Simulation summary

formula; space group; case; method; remark; result; experiment
Sc2O2Se; I4/mmm; substitutional Cl impurity at the Se site, 1 in 5; r²SCAN; -; ΔE_sub -0.11 eV; -
beta-W-type InNb3; -; neutral In-on-Nb antisite, 32-atom cell, In-rich; PBEsol; -; formation energy E_f -0.10 eV; -
ordered RuGa0.5Al0.5; P4/mmm; (110) face, 4.2 Å film; WC; -; E_vac − EF 4.72 eV; -
MoZrNa2O6; R3; -; MACE-MPA-0 (machine-learned potential); -; "G_Hill 54.57 GPa; Young's modulus (Voigt–Reuss–Hill average) 138.5 GPa; elastic stiffness coefficient c11 190.1 GPa; elastic stiffness coefficient c12 62.20 GPa; elastic stiffness coefficient c13 63.58 GPa; elastic stiffness coefficient c33 146.7 GPa"; -
CdHg2ZnS4; Cm; (010) surface, 4.1 Å film; PBE; -; electron affinity 4.13 eV; -
CaSr2F6; P-3m1; (11-20) face, 3.9 Å film; PET-MAD-S 1.6+D3(BJ) (machine-learned potential); -; surface formation energy 0.69 J m⁻²; -
TiO2; Pnma; (001) surface, 13.6 Å film; PBE; -; surface formation energy 0.73 J m⁻²; TiO2 (rutile, P42/mnm): mean surface energy 2.2 J/m² (calorimetry)
M'-YTaO4; P2/c; (010) surface, 10.8 Å film; LDA; -; IP 7.73 eV; -
ferroelectric LiNbO3; R3c; (11-20) surface, 7.7 Å film; PET-OMat-S+D3(BJ) (machine-learned potential); -; surface formation energy 1.39 J m⁻²; -
GdAlO3; R-3c; -; PW91; -; total magnetic moment per atom 1.40 μ_B/atom; -
GeSiO4; C2; -; r²SCAN; -; electron band mass 0.60 mₑ; -
pyrite-type FeSe2; -; (001) face, 8.6 Å film; PBEsol; doubtful; IP 4.80 eV; -